{"formula": "barium copper hafnium sulfide Ba2Cu2HfS5", "sg": "C2/m, monoclinic", "xc": "r²SCAN", "formation energy [eV/atom]": -1.7}
{"formula": "strontium aluminum germanide Sr3Al2Ge4", "sg": "C2/m, monoclinic", "case": "conduction electrons", "xc": "r2SCAN+SOC", "remark": "The undoped crystal's own electrons and holes change the coefficient by 10 μV/K or more up to 10¹⁹ per cm³ at 300 K, up to 10²⁰ at 600 K and up to 10²⁰ at 900 K, and the second set's often at heavier doping and lower temperature too. Those values, of which some even have their sign reversed, hang on the overlap, and on giving electrons and holes the same relaxation time. r2SCAN can close a real gap. HSE06 gives these bands no gap", "Seebeck coefficient at 600 K (doping 1e+18 per cm³) [μV/K]": -7, "Seebeck coefficient at 600 K (doping 1e+19 per cm³) [μV/K]": -20, "Seebeck coefficient at 600 K (doping 1e+20 per cm³) [μV/K]": -89, "Seebeck coefficient at 600 K (doping 1e+21 per cm³) [μV/K]": -82}
{"formula": "lanthanum molybdenum oxide La2Mo2O9", "sg": "P1, triclinic", "case": "holes", "xc": "r2SCAN+SOC", "Seebeck coefficient at 600 K (doping 1e+18 per cm³) [μV/K]": 728, "Seebeck coefficient at 600 K (doping 1e+19 per cm³) [μV/K]": 530, "Seebeck coefficient at 600 K (doping 1e+20 per cm³) [μV/K]": 331, "Seebeck coefficient at 600 K (doping 1e+21 per cm³) [μV/K]": 128}
{"formula": "thorium osmium arsenide ThOs4As12", "sg": "Im-3, cubic", "xc": "r²SCAN", "mean phonon frequency (Th) [cm-1]": 57, "mean phonon frequency (Os) [cm-1]": 161, "mean phonon frequency (As) [cm-1]": 205}